We ran GGA-PBEsol on Ni3Zr2Hf2As8 in P-4m2, tetragonal and found that its elastic tensor component C33 is 194.5 GPa, its elastic tensor component C44 is 75.73 GPa and its ν (Hill average) is 0.295. When the AgBO2 (110) surface in I-42d, tetragonal (4.9 Å thick film) is calculated with SevenNet-l3i5 (machine-learned potential), the specific surface energy is -0.04 J/m2. We ran HSE on the Ga6Zr10N (10-11) surface in P-31m, trigonal (8.7 Å thick film) (remark: doubtful: it includes the strain energy of another functional's geometry) and found that its specific surface energy is 1.90 J/m2. We ran r²SCAN on GaAl2In2P3S3 in Pmm2, orthorhombic and found that its formation enthalpy is -0.72 eV per atom. When Zn substituting for Cu (4-fold site) in Cu3InO6 in Cmmm (1 in 9) is calculated with PBEsol+DMFT, the largest screened d-shell local moment in the paramagnetic phase is 0.376 μB and the largest instantaneous d-electron local moment is 1.003 μB. When a neutral Se vacancy (site 2 of 3) in Sn4TaS7Se3 in P3m1, trigonal (vs. pure elements, 45 atoms/cell) is calculated with r2SCAN+D3(BJ)-ATM, the formation energy is 1.53 eV. We ran PBEsol+D3 on the (100) surface of InAl4N5 in I-4 (10.6 Å film) and found that its IP is 5.81 eV. We ran r2SCAN+D3(BJ) on the Ga2Y4O (100) surface in I4/mmm, tetragonal (11.2 Å thick film) and found that its electron work function is 3.03 eV. When C incorporated on the N sublattice (site 1 of 3) in Nb2ZrN3 in P-6m2, hexagonal (1 of 24 replaced) is calculated with OFR2, the average DOS within approximately ±0.4 eV of the Fermi level is 0.310 states/eV per atom. We ran r2SCAN+D3(BJ) on Rh substituting for Hf in HfS3 in P21/m (1 in 8) and found that its theoretical largest energy gap near the Fermi level is 1.054 eV and its theoretical HOMO-LUMO gap is 0.000 eV. Experimentally, undoped HfS3 (ZrSe3 type, P21/m) has an optical gap of 2.8 eV (optical absorption). We ran r²SCAN on Sr incorporated on the Na sublattice in InCa3Na3P4 in P63mc, hexagonal (1 of 12 replaced) and found that its energy of substitution is -0.01 eV. We ran HSE on a thin (110)-oriented layer of SnPd5 (approximately 9 Å thick, {111} in cubic notation, with nickel replacing the outermost palladium) and found that its average DOS within approximately ±0.2 eV of the Fermi level is 0.321 states/eV per atom, its spin polarization near the Fermi level is -6.17 % and its maximum local spin moment is 1.037 μB. When TaTl2RbSe4 in I-42m, tetragonal is calculated with r²SCAN, the theoretical energy gap is 2.61 eV. When In2AuLa3Mg3 in P31m, trigonal is calculated with AM05, the average DOS within approximately ±0.4 eV of the Fermi level is 0.861 states/eV per atom. When IrAg2Zn5 in C2/m is calculated with r²SCAN, the unit cell dimension a is 5.587 Å, the b-axis lattice constant is 5.594 Å and the c-axis length is 7.955 Å. We ran LDA on I incorporated on the Te sublattice (site 4 of 6) in Ge3Bi2Te6 in Cm, monoclinic (1 of 18 replaced) and found that its average DOS within approximately ±0.4 eV of the Fermi level is 0.337 states/eV per atom. When Mg incorporated on the Li sublattice (site 1 of 2) in InLi2NaF6 in R3, rhombohedral (1 of 8 replaced) is calculated with r2SCAN+rVV10, the energy of substitution is 0.41 eV. We ran GGA-PBEsol on the (001) surface of Fe5Ni6Ge in Immm (10.5 Å film) and found that its average DOS within approximately ±0.2 eV of the Fermi level is 0.869 states/eV per atom, its spin polarization near the Fermi level is -49.00 % and its maximum local spin moment is 2.974 μB. When the Cs2GeSeTe (010) surface in P21/m, monoclinic (6.6 Å thick film) is calculated with r²SCAN (remark: doubtful: it includes the strain energy of another functional's geometry), the specific surface energy is 0.15 J/m2. When a neutral Cs vacancy in Bi2MgSrCs2 in P-4m2, tetragonal (24-atom supercell) is calculated with r2SCAN+rVV10, the theoretical largest energy gap near the Fermi level is 0.926 eV and the theoretical HOMO-LUMO gap is 0.000 eV. We ran OFR2 on RuTiScLaO6 in R3, rhombohedral (remark: doubtful: it includes the strain energy of another functional's geometry) and found that its formation enthalpy is -2.82 eV per atom. When Ba6PdN in R-3 is calculated with r²SCAN, the average DOS within approximately ±0.4 eV of the Fermi level is 0.932 states/eV per atom. We ran r2SCAN+D3(BJ) on neutral antisite Ag on the vanadium sublattice in V4Cu3AgO12 in Im-3, cubic (40-atom supercell) (remark: doubtful: a missing or small moment may come from starting with too little spin, or none) and found that its average DOS within approximately ±0.4 eV of the Fermi level is 0.390 states/eV per atom. When the (010) surface of TiW2NbO8 in Cmm2 (10.3 Å film) is calculated with OFR2, the theoretical energy gap is 0.00 eV.